* CsNaNb2O6 in Pm, monoclinic: DFT-r2SCAN static dielectric constant 31.8
* CaCu2Ge2 in I4/mmm, tetragonal: DFT-r2SCAN bulk resistivity at room temperature 9.9 μΩ cm
* L12 ZrRh3 in Pm-3m, cubic, +3.6% isotropic strain within the (111) plane: HSE03 (remark: without LO-TO splitting) maximum zone-center phonon frequency (no LO-TO splitting) 213 cm^-1
* MoV2 in Fd-3m, cubic: PET-OMAD-S (machine-learned potential) V/N 13.8 A^3/atom
* W5Mo3 in P-4m2, tetragonal: EAM (force field) second-order elastic constant C44 104.0 GPa, VRH Poisson's ratio 0.300, longitudinal sound velocity vl (polycrystalline) 5.469 km/s, polycrystalline shear wave velocity 2.922 km/s, Debye temperature derived from elastic moduli 380.9 K
* Cu4Zn2Sn2Se7S in P1, triclinic, pressurized to 3 GPa: DFT-r2SCAN (remark: without LO-TO splitting) maximum zone-center phonon frequency (no LO-TO splitting) 327 cm^-1
* BaMg2O3 in Immm, orthorhombic: rigid-ion Morse (force field) V/N 13.3 A^3/atom
* TaAgPtZn in I-4m2, tetragonal: DFT-r2SCAN (remark: without LO-TO splitting) maximum zone-center phonon frequency (no LO-TO splitting) 170 cm^-1